| Formula | Symmetry | System | Theory | Remark | Result | experiment |
|---|---|---|---|---|---|---|
| Mn1 O3 Zn2 | Cc | O-site F (F_O) (site 1 of 3), substituted fraction x = 1/18 | GGA-PBEsol | doubtful: it relaxed to a cell whose proportions differ from the given one's by over 8% | M_tot per cell 0.033 μB; largest on-site spin moment 3.904 μB | - |
| Ca3 Na1 O6 Ru1 | R-3c | Ru-site Ir (Ir_Ru), substituted fraction x = 1/4 | r²SCAN | not the ground state | lattice parameter along the a axis 9.222 angstrom; unit-cell parameter c 11.12 angstrom; average distance from the impurity site to the 6 nearest atoms 1.975 angstrom; relative change in volume per atom 0.143 % | - |
| Ag1 Al6 Cu1 | Fm-3m | neutral Cu-on-Al antisite (Cu_Al), 32-atom simulation cell, with respect to the elemental phases | DFT-LDA | doubtful: it includes the strain energy of another functional's geometry | energy of formation -0.26 eV | - |
| Nb9 Ni2 Pt16 | Immm | close dopant pair | r²SCAN | - | shortest Ni–Ni distance 2.713 angstrom | - |
| Al4 La1 Sc1 | Pmma | - | r²SCAN | - | lattice parameter along the a axis 5.484 angstrom; unit-cell parameter b 5.598 angstrom; unit-cell parameter c 7.884 angstrom | - |
| Hf1 K2 O6 Ta1 | Fm-3m | - | TM | - | DOS near E_F (about ±0.4 eV) 0.476 states/eV per atom | - |
| Au8 Ba1 Cu4 | C2/m | Au-site Ag (Ag_Au) (14-fold site), substituted fraction x = 1/16 | AM05 | - | DOS near E_F (about ±0.4 eV) 0.248 states/eV per atom | - |
| Al4 As1 P1 Sb2(11-20) surface | P3m1 | film thickness 10.3 Å | HSE | - | average nearest-neighbor distance 2.476 angstrom; height difference between the highest and lowest nuclei in the film 9.253 angstrom; shortest interatomic distance d_min 2.282 angstrom | - |
| sodium manganese silicate | Pc | neutral Na vacancy (V_Na) (site 2 of 2), 32-atom simulation cell, with respect to the elemental phases | r²SCAN | - | energy of formation 3.02 eV | - |
| chalcopyrite silver gallium sulfide | I-42d | - | DD-r2SCANH | - | computed largest gap near E_F 2.606 eV; computed energy of the lowest unoccupied state relative to the highest occupied state 2.606 eV | band gap 2.7 eV (300 K, thermal gap) |
| beryllium diphosphide(001) surface | C2/c | film thickness 7.5 Å | r²SCAN | - | E_vac − E_CBM 3.73 eV | - |
| Ge1 Ta1 Ti1 | I4/mmm | Ta-site Nb (Nb_Ta), substituted fraction x = 1/10 | r2SCAN-L | doubtful: it includes the strain energy of another functional's geometry | substitution energy -0.19 eV | - |
| As1 In5 P2 Sb2 | Cm | neutral In-on-P antisite (In_P), 30-atom supercell | HSE | - | computed energy of the lowest unoccupied state relative to the highest occupied state 0.000 eV | - |
| Mo2 Nb3 Si2 V1 | Pmm2 | - | PBEsol+DMFT | - | max. long-lived d moment (PM state) 0.223 μB; maximum instantaneous local moment of a d shell 1.866 μB; mass enhancement factor 1.148 | - |
| 12H polytype of cadmium iodide | P-3m1 | - | N12 | - | computed VBM–CBM gap 2.33 eV | CdI2 (phase not stated): band gap 3.1 eV (bulk) |
| Mg2AgGaSe4 | I-42m | (100) surface, 8.9 Å film | PET-OMat-S (machine-learned potential) | - | specific surface energy 0.62 J/m2 | - |
| strontium selenite(001) surface | P21/m | film thickness 12.5 Å | GGA-PBEsol | - | computed VBM–CBM gap 3.57 eV | - |
| Hf5 N6 Sc1 | C2/m | neutral Hf vacancy (V_Hf) (site 3 of 3), 36-atom simulation cell, with respect to the elemental phases | r²SCAN | doubtful | energy of formation 1.57 eV | - |
| Ir2PbGe | Pmc21 | - | GGA-PBEsol | - | DOS near E_F (about ±0.4 eV) 0.576 states/eV per atom | - |
| B6 Hf2 Sc1 | P-31m | Hf-site W (W_Hf), substituted fraction x = 1/12 | DFT-LDA | doubtful: it includes the strain energy of another functional's geometry | substitution energy 1.34 eV | - |
| BeZnSe2 | Pna21 | Bi substituting for Se (site 1 of 2), 1 in 16 | MS-PBEl | doubtful: it includes the strain energy of another functional's geometry | substitution energy 3.60 eV | - |
| Ag2 In3 | C2/m | - | GGA-PBEsol | - | volume per atom 21.0 A^3/atom | - |
| F6 Mg1 Mn2(0001) surface | R-3 | film thickness 10.1 Å | PBEsol+DMFT | - | max. long-lived d moment (PM state) 4.923 μB; maximum instantaneous local moment of a d shell 4.931 μB | - |
| L12 Pd3Sn(311) surface | Pm-3m | film thickness 3.6 Å | r²SCAN | - | specific surface energy 1.51 J/m2 | - |
| Ge1 Ir1 Y1(110) surface | Pnma | film thickness 5.4 Å | r²SCAN | - | workfunction 3.60 eV | - |
| Ag1 In1 Y4 | P4/mmm | - | GGA-PBEsol | without LO-TO splitting | highest optical phonon frequency at Γ 144 1/cm | - |
| Ba1 S4 Ti1 | C2/c | - | PET-MAD-S 1.6 (machine-learned potential) | - | arithmetic mean of the Voigt and Reuss shear moduli 13.44 GPa; E_Hill 35.63 GPa; isotropic Poisson ratio (VRH) 0.325; longitudinal wave velocity of the polycrystalline aggregate 4.089 km s⁻¹; transverse elastic wave velocity in the polycrystal 2.082 km s⁻¹; θ_D from elastic constants 228.8 K | - |
| FeSi-type ruthenium monosilicide | P213 | Ru-site vanadium, substituted fraction x = 1/16 | MVS | - | M_tot per cell 3.009 μB; largest on-site spin moment 1.689 μB | - |
| Ga1 In1 La1 Y1(110) surface | P4mm | film thickness 7.8 Å | r2SCAN+SOC | - | specific surface energy 0.96 J/m2 | - |
| Ba1 F1 O4 Ru1 | C2/m | Ru-site Os (Os_Ru), substituted fraction x = 1/4 | GGA-PBEsol | - | computed largest gap near E_F 1.997 eV; computed energy of the lowest unoccupied state relative to the highest occupied state 0.000 eV | - |
| As4 Ge1 S3 Y8 | R-3m | neutral Y vacancy (V_Y) (next to 3 As, 1 Ge and 2 S), 32-atom simulation cell, with respect to the elemental phases | DFT-LDA | doubtful: it includes the strain energy of another functional's geometry | energy of formation 4.82 eV | - |
| In2 O1 Sc4(001) surface | I4/mmm | film thickness 7.5 Å | r²SCAN | - | average nearest-neighbor distance 2.468 angstrom; height difference between the highest and lowest nuclei in the film 4.657 angstrom; shortest interatomic distance d_min 2.164 angstrom | - |